Computed values

Q: What does PBEsol give for orthorhombic CaW2B6 (space group Immm)?
A: The formation enthalpy is -0.39 eV/atom.

Q: What does HSE06+D3 give for cubic Cs2AgGaF6 (space group Fm-3m)?
A: The formation enthalpy is -2.62 eV/atom.

Task: estimate the r2SCAN result for AlSiSe3 (space group P-31m).
Answer: formation enthalpy -0.72 eV/atom

Task: estimate the r2SCAN result for tetragonal MnPd6Sb (space group P4/mmm).
Answer: formation enthalpy -0.39 eV/atom

Task: estimate the PBEsol result for monoclinic Co3Ni8 (space group C2/m).
Answer: formation enthalpy 0.00 eV/atom

Task: estimate the r2SCAN result for tetragonal Pr2Pt2In (space group P4/mbm).
Answer: formation enthalpy -1.11 eV/atom

Q: What does r2SCAN give for hexagonal Zr6NiGa2 (space group P-62m)?
A: The formation enthalpy is -0.45 eV/atom.

Task: estimate the r2SCAN result for hexagonal SmAuGe (space group P63mc).
Answer: formation enthalpy -0.94 eV/atom

Task: estimate the PBEsol result for orthorhombic LaPtAg (space group Cmcm).
Answer: formation enthalpy -0.69 eV/atom

Task: estimate the r2SCAN result for KIrSe2 (space group R-3m).
Answer: formation enthalpy -0.77 eV/atom

Task: estimate the r2SCAN result for orthorhombic YZr2N2 (space group Immm).
Answer: formation enthalpy -1.57 eV/atom

Task: estimate the r2SCAN result for orthorhombic Hf4CN (space group Imma).
Answer: formation enthalpy -1.03 eV/atom

Q: What does r²SCAN+rVV10 give for ZnSnSbP (space group I212121)?
A: The formation enthalpy is -0.12 eV/atom.

Task: estimate the r²SCAN+rVV10 result for orthorhombic aluminum arsenite (AlAsO3) (space group Pnma).
Answer: formation enthalpy -2.12 eV/atom

Task: estimate the r2SCAN result for orthorhombic NiPd4Al (space group Cmmm).
Answer: formation enthalpy -0.44 eV/atom

Q: What does r2SCAN give for tetragonal CaAg2SnS4 (space group P-42m)?
A: The formation enthalpy is -0.78 eV/atom.

Task: estimate the r2SCAN result for hexagonal BaSn2 (space group P63/mmc).
Answer: formation enthalpy -0.57 eV/atom

Q: What does r²SCAN+rVV10 give for orthorhombic La2PdGa3 (space group Fmmm)?
A: The formation enthalpy is -0.82 eV/atom.

Task: estimate the r2SCAN result for BaGeTeO6 (space group P312).
Answer: formation enthalpy -1.96 eV/atom

Q: What does r2SCAN give for orthorhombic Nb7Mo2 (space group Immm)?
A: The formation enthalpy is -0.06 eV/atom.

Q: What does r2SCAN give for orthorhombic Hg2BeTe3 (space group Cmc21)?
A: The formation enthalpy is -0.27 eV/atom.

Q: What does r²SCANh give for Al2Ge2O7 (space group C2/c)?
A: The formation enthalpy is -2.50 eV/atom.

Q: What does r2SCAN give for hexagonal CaCuGe (space group P-6m2)?
A: The formation enthalpy is -0.49 eV/atom.

Task: estimate the r2SCAN result for rhombohedral Y3Cu2Al7 (space group R-3m).
Answer: formation enthalpy -0.54 eV/atom